Formula  Space group  System  Theory  Result
Ba3Sc2WO9  P-3m1  at T = 300 K  r²SCAN  lattice thermal conductivity κL in the a direction 5.1 W/m·K; κ_lat (b axis) 5.1 W/m·K; c-axis phonon thermal conductivity kph 5.3 W/m·K
SrMnF5  C2/c  -  r²SCAN+U  average phonon frequency of the Sr atoms 144 cm^-1; average phonon frequency of the Mn atoms 310 cm^-1; average phonon frequency of the F atoms 268 cm^-1